Calculated properties

When a (110) slab of antifluorite sodium selenide (19.3 Å thin film) is calculated with HSE06@PBE, the ionization energy is 5.26 eV.

When a (11$\bar{2}$0) slab of trigonal ordered Si$_{0.5}$Ge$_{0.5}$ (P3m1) (d$_{slab}$ = 4.0 Å, hydrogen termination) is calculated with GGA-PBE, the ionization energy is 5.03 eV.

When a (100) slab of orthorhombic ordered In$_{0.5}$Ga$_{0.5}$S (Pmn2$_{1}$) (7.5 Å thin film) is calculated with GGA-PBEsol, the ionization energy is 5.91 eV.

We ran GGA-PBE on a (100) slab of orthorhombic ordered In$_{0.5}$Ga$_{0.5}$P$_{0.5}$As$_{0.5}$ (Pmn2$_{1}$) (8.3 Å thin film) and found that its ionization energy is 5.15 eV.

We ran GGA-PBEsol on the neutral v$_{\mathrm{Se}}$ defect in a sheet of gallium selenide (GaSe) (36 atoms/cell) and found that its ionization energy is 5.55 eV.

We ran rev-vdW-DF2 on a 2D sheet of romarchite (tin monoxide) (number of layers: 4) and found that its ionization energy is 4.45 eV. Measurements on SnO (P4/nmm) find an ionisation energy of 4.65 eV (film, p-type, measured in air, photoelectron spectroscopy in air).

We ran GGA-PBE on a (100) slab of monoclinic PtPdS$_{2}$ (P2/m) (21.4 Å thin film) and found that its ionization energy is 5.43 eV.

We ran r²SCAN+D3(BJ) on the (001) surface of diamond-cubic Ge (Fd-3m) (8.5 Å film, hydrogen-capped) and found that its ionization energy is 4.95 eV.